DFT results

## clean m-HfO2(-111), C atom (in CF; bonded to F, and to O and Hf of the surface) of reacted CF2 (split into CF (on Hf and O) and F (on Hf)), adsorbed at an areal density of 0.76/nm²
r²SCAN ΔSCF on r²SCAN+rVV10 geometries results
remark: not checked against measurements; other products may be lower; less sure, as electrons probably drifted into a level that the hole pulls down
C 1s core-level shift with respect to C bound to 2 F atoms in gaseous CF2: -4.59 eV
final-state contribution to the C 1s core-level shift relative to C bonded to 2 F in gas-phase CF2: -3.18 eV

## low-cristobalite SiO2 (101) facet terminated by single silanols at 4.9/nm², C atom (in C8H23HfN4; bonded to 3 H and N; C-N 1.45 Å; one of 2 alike) of the adsorbed product of the step O-Hf(NEtMe)3* + Me2NNH2 → O-Hf(NEtMe)2(NHNMe2)* + HNEtMe (earlier: Hf(NEtMe)4 binds at O-H and loses NEtMe as HNEtMe), adsorbed at an areal density of 0.61/nm²
HSE06 ΔSCF on r²SCAN+rVV10 geometries results
remark: not checked against measurements; the product may have lower forms
core-level C 1s binding-energy shift (relative to C bonded to 3 H and N in gaseous Me2NNH2, a mean over 2 such atoms): -0.72 eV